Compound & Symmetry & System & Theory & Remark & Result \\
\hline
ZnAs & Pbca & - & r2SCAN & without LO-TO splitting & highest optical phonon frequency at Γ 260 1/cm \\
cesium calcium sulfide Cs₂CaS₂ & #72 & - & LDA & - & CBM effective mass 0.32 m0 \\
barium indium oxide Ba₃InO & #221 & +1% equibiaxial strain in (001) & TM & - & electronic DOS in a window of about ±0.2 eV centered on the Fermi energy 0.988 states/eV per atom; strain energy 1.047 meV/atom; average in-plane stress (tensile positive) 0.514 GPa \\
LiRbK₂OI₂ & #107 & - & LDA & - & CBM effective mass 0.32 m0 \\